{"formula": "the gas-phase reaction RhH(PF3)4 → Rh(PF3)4 + H", "xc": "r2SCAN-D4//PBE0-D3(BJ)", "remark": "not checked against measurements", "ΔH_diss(298 K) of the bond [kJ/mol]": 309.1}
{"formula": "Al(C2H5)3 adsorbed on the C2H5-precovered Al-terminated RuAl(100) surface (4.7 C2H5/nm²)", "case": "1.07 nm² cell", "xc": "rev-vdW-DF2", "remark": "this method missed its lab check on clean surfaces", "E_ads (negative if bound) [eV]": -0.68}
{"formula": "Hf0.5Zr0.5O2 (Pca2₁) doped with Ce at 6.25% of the cation sublattice", "case": "(111) film at +2% biaxial strain, one quasi-random Hf15Zr15Ce2O64 cell, uniform polarization reversal with oxygen crossing the cation planes, through Pbcm", "xc": "GGA-PBEsol", "remark": "the same calculation in r2SCAN+rVV10 missed its lab check; real films switch at far lower fields", "theoretical intrinsic coercivity from the steepest slope of the polarization-reversal path, forward [MV/cm]": 16.1, "intrinsic Ec from the steepest slope of the path (backward) [MV/cm]": 16.3}
{"formula": "dissociation of MoO2(HBr)(NH2)* into MoO2(NH2)* and HBr* on Mo/N-terminated β-Mo2N(001)", "xc": "harmonic transition-state theory on rev-vdW-DF2", "remark": "this method missed its lab check on barriers; only an estimate, as no saddle converged; further bonds break past the saddle", "log₁₀ of the forward rate constant kf (s⁻¹) at 200 °C": 10.9, "log₁₀ of the forward rate constant kf (s⁻¹) at 300 °C": 11.2, "log₁₀ of the forward rate constant kf (s⁻¹) at 400 °C": 11.5, "log10 of the backward rate constant in site⁻¹ s⁻¹ at 300 °C and unit coverages": 10.4}
{"formula": "FeSi-type ruthenium monosilicide", "sg": "P213, no. 198", "case": "Ti interstitial (Ti(i)), with the pure elements as reservoirs", "xc": "rev-vdW-DF2 with HSE06 band edges", "remark": "an unsure finite-size correction; a lower state may be missing; the guest may have taken a host atom's site; not checked against measurements", "defect formation energy with EF halfway between the VBM and CBM [eV]": 4.43, "most stable charge state with the Fermi level at midgap [e]": 2}
{"formula": "OH-terminated β-Ga2O3(010) (5.8 terminal and 5.8 bridging groups per nm²) with 4.4 HF adsorbed per nm²", "case": "1.37 nm² cell", "xc": "r2SCAN+rVV10", "remark": "from a provisional projection", "F-Ga ICOHP (avg.), added F attached to 1 Ga [eV]": -5.22, "mean F-Ga bond order (ICOBI) for added F bonded to 1 Ga": 0.43}
{"formula": "gaseous PtO3", "case": "name: platinum trioxide", "xc": "ωB97M-V without VV10//ωB97X-D3(BJ)", "remark": "not checked against measurements", "mean electronic polarisability at zero frequency [Å³]": 7.25}
{"formula": "N2O adsorbed on amorphous Al2O3 with 7.2 F per nm²", "case": "coverage 0.90 per nm², intact", "xc": "r2SCAN+rVV10", "remark": "not checked against measurements; one small patch, and a learned potential made the glass; the surface is metastable, as it has a lower form", "adsorption energy E_ads (negative = exothermic) [eV]": -0.60}
{"formula": "gallium nitride", "sg": "P63mc, no. 186", "case": "slip along [0001] on the (10-10) plane, between atomic planes 1.84 Å apart", "xc": "HSE06 on r2SCAN geometries", "remark": "not checked against measurements; a relaxation didn't converge; the crystal came apart on this path, so it's no barrier to slip", "unstable stacking energy, atoms relaxed only perpendicular to the fault plane [mJ/m²]": 4253}
{"formula": "atomic H adsorbed on fluorinated wurtzite ZnO(0001), with 5.6 bridging F per nm²", "case": "coverage 0.92 per nm²", "xc": "r2SCAN+rVV10", "remark": "not checked against measurements; a self-trapped state could be lower; the gap nearly closes, so it's sensitive to the cell and method; the slab has an unscreened polarization field; a bond of the surface opens", "adsorption energy E_ads (negative = exothermic) [eV]": -2.14, "energy of adsorption from half an isolated H2 molecule [eV]": 0.20}
{"formula": "the gas-phase dissociation BeMe⁺ → Be⁺ + CH3", "xc": "ωB97M-V//ωB97X-D3(BJ)", "remark": "not checked against measurements", "0 K dissociation energy [eV]": 3.51}
{"formula": "amorphous SiO2 with 4.1 OH/nm²", "case": "reaction O-H* + Ru(acac)2(CO)2 → O-Ru(acac)(CO)2* + Hacac (Ru(acac)2(CO)2 = bis(acetylacetonato)dicarbonylruthenium) at a full inhibitor layer of bis(dimethylamino)dimethylsilane (bound by SiMe2(NMe2)2 + H* → SiC4H12N* + C2H7N; 2.1 per nm²), 1.45 nm² cell", "xc": "r2SCAN+rVV10", "remark": "not checked against measurements; one patch of a glass that a learned potential made; the slab has a lower form", "final-state energy with products adsorbed, relative to reactants at infinite separation [eV]": 0.43, "reaction energy from the separated reactants to the separated products [eV]": 1.64}